DFT results

Formula & Space group & Theory & Volume [Å^3/atom] \\
\hline
Pt2CoMo & I4/mmm, no. 139 & DFT (r2SCAN) & 14.3 \\
monoclinic germanium arsenide & - & r2SCAN+rVV10 & 23.6 \\
HfOsIrGa & F-43m & r2SCAN+rVV10 & 15.3 \\
MoTi2N4 & Cmcm, no. 63 & DFT (r2SCAN) & 9.9 \\
SnRh2ZnO6 & P-3m1, no. 164 & r2SCAN+rVV10 & 11.2 \\
Au4Cu2O3 & C2, no. 5 & DFT (r2SCAN) & 13.2 \\
Ag3BaP & P3m1, no. 156 & DFT (r2SCAN) & 22.8 \\
Nb2La3Ge2 & Pmmm, no. 47 & DFT (r2SCAN) & 30.0 \\
Zn3Mn2V5 & Pmma, no. 51 & DFT (r2SCAN) & 13.6 \\
AlPt8Fe3 & P2/m, no. 10 & DFT (r2SCAN) & 14.5 \\
Mn8V7Si & R-3m, no. 166 & DFT (r2SCAN) & 13.1 \\
SnHf2O5 & P2_1/c, no. 14 & r2SCAN+rVV10 & 12.9 \\